r2SCAN+rVV10 gives the band of the antisymmetric B-H stretch of BH2 bonded to Si (one mode per cell) at the reacting site after the step BH3(g) → BH2* + H* (at the two atoms of one dimer (bare Si and bare Si)) on adsorbate-free Si(001)-(2x1) (simulation cell of 2.4 nm²) (remark: the product may have lower forms) a harmonic wavenumber of 2656 cm-1, a 0→1 transition wavenumber (Morse oscillator estimate) of 2556 cm-1 and a harmonic band position after H → D exchange of 1988 cm-1.
r2SCAN+rVV10 gives the band of the Si-O stretch of O bonded to Hf and Si (mixed with the motion of the slab's own bonds; one mode per cell) at the reacting site after the step O-H* + Hf(MeCp)2Me(OMe) → O-Hf(MeCp)2(OMe)* + CH4 on α-cristobalite SiO2(101) with a single-silanol density of 4.9 nm⁻² (simulation cell of 1.6 nm²) (remark: such values missed their lab check in r2SCAN+rVV10; the product may have lower forms) a harmonic wavenumber of 1030 cm-1.